Computed values

TiNb₅Mo₆ [No. 71], neutral Nb vacancy (V_Nb) (site 3 of 3), 24-atom cell / DFT-PBEsol / density of states N(E) averaged over approximately EF ± 0.4 eV 0.954 states/eV per atom
Sc3Se2 [Pnma], In substituting for Sc (site 2 of 3), 1 in 24 / DFT-r2SCAN / unit-cell edge length a 10.57 angstrom / cell length b 3.682 angstrom / c 10.39 angstrom / average distance from the dopant site to its 4 nearest neighbors 3.024 angstrom / atomic volume change ΔΩ/Ω0 1.188 %
stannite Cu₂HgSiTe₄ [No. 121] / vdW-DF2 / V/N 32 Å³/atom
Hf₂Pt₃S₇Se₃ [No. 8], atomically thin sheet, 2 layers / r²SCAN+D3(BJ) (remark: doubtful) / E_vac − E_CBM 4.8 eV
La₂CN₃Cl [No. 65], neutral La vacancy (V_La) (6-fold site), 28-atom cell, from the pure elements / DFT-r2SCAN / formation energy E_f 7.1 eV
TaNb₄Si₃ [No. 15], In on the Si site (In_Si) (next to 8 Nb and 2 Si), 1 in 12 / DFT-PBEsol / substitution energy E_sub 2.9 eV
rutile RuO₂ / PBEsol+DMFT / largest paramagnetic-state d-shell local moment at long times 0.669 μ_B / maximum instantaneous local moment of a d shell 1.668 μ_B
B2 PdAl [Pm-3m], W substituting for Pd, 1 in 16 / DFT-HSE06 (remark: doubtful) / substitution energy E_sub 2.7 eV
CaNiIn₂(001) surface [No. 63], 15.0 Å film / DFT-HSE06 (remark: doubtful: it includes the strain energy of another functional's geometry) / surface energy per unit area 1.2 J/m²
Ti₃Co₂Cu(101̄0) surface [No. 164], 14.5 Å film / BEEF-vdW / density of states N(E) averaged over approximately EF ± 0.2 eV 1.107 states/eV per atom / near-EF spin polarization 6.10 % / highest spin magnetic moment among all atomic sites 0.592 μ_B
beta-InSe [P63/mmc], Fe substituting for In, 1 in 16 / r²SCAN+D3(BJ) / net magnetic moment of the simulation cell (spin only) 5 μ_B / highest spin magnetic moment among all atomic sites 3.658 μ_B
TiNiAs(001) surface [No. 62], 10.6 Å film / MS1 (remark: doubtful: it includes the strain energy of another functional's geometry) / surface energy per unit area 2.0 J/m²
AuSn2Sb [R-3m], (11-20) surface, 4.2 Å film / TM (remark: doubtful: it includes the strain energy of another functional's geometry) / surface energy per unit area 0.6 J/m²
BaMoO₄ [No. 141] / r²SCAN+SOC / theoretical largest gap near EF 4.361 eV / theoretical gap between the highest occupied and lowest unoccupied levels 4.361 eV; vs experiment: BaMoO4 (scheelite, I41/a): optical gap = 4.47 eV (powder, ball-milled 30 min at 850 rpm, crystallite size 27 nm, UV-Vis absorption)
Co₄PtNi₃ [No. 51], Au on the Ni site (Au_Ni) (site 3 of 3), 1 in 12 / DFT-r2SCAN / density of states N(E) averaged over approximately EF ± 0.4 eV 0.819 states/eV per atom / near-EF spin polarization -67.96 % / net magnetic moment of the simulation cell (spin only) 40.81 μ_B / highest spin magnetic moment among all atomic sites 2.078 μ_B
IrRu₃O₈ [No. 71] / DFT-r2SCAN / theoretical energy gap 0.0 eV
ZrTeS₄ [No. 10], atomically thin sheet, 4 layers / HSE06+D3 / E_vac − E_CBM 4.6 eV
BaSr2S3 [Immm] / DFT-PBEsol / theoretical largest gap near EF 2.160 eV / theoretical gap between the highest occupied and lowest unoccupied levels 2.160 eV
InAl4GaSe5S [Cm] / rev-vdW-DF2 (remark: doubtful) / electron effective mass m* 0.39 m_e
CsAcSSe(112̄0) surface [No. 160], 4.5 Å film / DFT-PBEsol / surface energy per unit area 0.5 J/m²
Zr₆CuAs₂(101̄0) surface [No. 189], 12.8 Å film / DFT-r2SCAN / density of states N(E) averaged over approximately EF ± 0.2 eV 0.920 states/eV per atom
BaPdSbO6 [P312], neutral O vacancy, 27-atom cell / DFT-r2SCAN / density of states N(E) averaged over approximately EF ± 0.4 eV 0.518 states/eV per atom
La3SnSb2 [Immm], (100) surface, 9.0 Å film / DFT-HSE06 (remark: doubtful) / E_vac − E_CBM 3.6 eV
scheelite-type CaMoO₄(001) surface, 5.7 Å film / DFT-PBEsol / surface energy per unit area 0.4 J/m²